DFT results

At the DFT-PBEsol level, HfZrGeSe6 (space group P3m1) shows a mass density of 7.049 g/cc, a mean nearest-neighbor separation of 2.689 Å, a length of lattice vector a of 4.927 Å, a c-axis lattice parameter of 9.147 Å and an average of the 6 shortest interatomic distances from the Ge site of 2.837 Å.
At the DFT-PBEsol level, Li2AgP (space group Cmcm, orthorhombic) shows a mass density of 3.925 g/cc, a mean nearest-neighbor separation of 2.490 Å, a length of lattice vector a of 7.462 Å, a unit-cell parameter b of 6.475 Å, a c-axis lattice parameter of 5.348 Å and an average of the 15 shortest interatomic distances from the Li site of 3.020 Å.
According to DFT-r2SCAN, Nb6GaAl (space group P-6m2) has a mass density of 7.801 g/cc, a mean nearest-neighbor separation of 2.890 Å, a length of lattice vector a of 5.817 Å, a c-axis lattice parameter of 4.752 Å and an average of the 12 shortest interatomic distances from the Nb site of 2.908 Å.
According to DFT-r2SCAN, AgFe2SbTe4 (space group Aem2) (remark: not the ground state) has a mass density of 5.582 g/cc, a mean nearest-neighbor separation of 2.671 Å, a length of lattice vector a of 8.915 Å, a unit-cell parameter b of 8.943 Å and a c-axis lattice parameter of 12.71 Å.